Calculated properties

TiNbAlN (P-6m2), (11-20) surface, 7.5 Å film / hybrid DFT (HSE06) (remark: doubtful: it includes the strain energy of another functional's geometry) / surface energy: 2.4 J m-2